Computed values

Within DFT-r2SCAN, Hf$_2$Ni$_2$InSb (I$\bar{4}$2d) is found to have a heat of formation of -0.6 eV/atom.
Gd2Mn2O5S2 (I4/mmm) was studied in DFT-r2SCAN, where its heat of formation equals -2.3 eV/atom.
Within DFT-r2SCAN, Ti5CuSb3 (P63/mcm) is found to have a heat of formation of -0.5 eV/atom.
Within r2SCAN+rVV10, KGdHgTe$_3$ (Cmcm) is found to have a heat of formation of -1.1 eV/atom.
Within DFT-r2SCAN, CrCo$_2$InC (P4/mmm) is found to have a heat of formation of 0.1 eV/atom.
C$_{13}$H$_{23}$N$_3$O$_3$ (P1) was studied in r2SCAN+rVV10, where its heat of formation equals -0.3 eV/atom.
Within r2SCAN+U, LiGdMnO$_3$ (Cmcm) is found to have a heat of formation of -2.5 eV/atom.
Sr$_2$PdZrO$_6$ (P2$_1$/c) was studied in DFT-r2SCAN, where its heat of formation equals -2.6 eV/atom.
SrPd$_2$As$_2$ (I4/mmm) was studied in DFT-r2SCAN, where its heat of formation equals -0.8 eV/atom.
CaPtZnAl$_2$ (I4mm) was studied in DFT-r2SCAN, where its heat of formation equals -0.7 eV/atom.
Nb$_2$TeSe$_8$ (I422) was studied in r2SCAN+rVV10, where its heat of formation equals -0.6 eV/atom.
LaMgB$_{12}$ (P4/mmm) was studied in DFT-r2SCAN, where its heat of formation equals -0.3 eV/atom.